RbTlGeCl5Br (space group Imm2, No. 44) by DFT (r2SCAN) → mean electron mass 0.49 m_e
In7AlP8 (space group F-43m, No. 216) by DFT-LDA → mean electron mass 0.07 m_e
CuIn2SbSe2 (space group I-4m2, No. 119) by hybrid DFT (HSE06) (remark: doubtful: the gap is so narrow that the bands may be inverted) → mean electron mass 0.03 m_e
Sc3In2GaN6 (space group P3m1, No. 156) by DFT (r2SCAN) → mean electron mass 0.22 m_e
In3NbO4 (space group Imm2, No. 44) by DFT-LDA → mean electron mass 0.59 m_e
BiAsTe3 (space group Cm, No. 8) by mBEEF → mean electron mass 0.18 m_e
Mg2Cd2ZnTe5 (space group I-4m2, No. 119) by DFT-LDA → mean electron mass 0.10 m_e
Ga5NPAs3 (space group Cm, No. 8) by DFT (r2SCAN) (remark: doubtful: the gap is so narrow that the bands may be inverted) → mean electron mass 0.06 m_e